Calculated properties

- Si(100)(2×1) with H–Si–Si–H dimers after replacement of H by Cl to a coverage of 5.1 × 10¹⁴ atoms/cm², recoil ejection of Cl from the surface, kick along the outward normal to the Cl atom, which has 1 Cl-Si bond to the surface and is outermost, 1.18 nm² cell at 0 K: HSE06 on r2SCAN geometries (remark: the same calculation in r2SCAN missed its lab check on differences between elements' cohesive energies) energy to remove a neutral Cl atom to infinity without relaxation 4.09 eV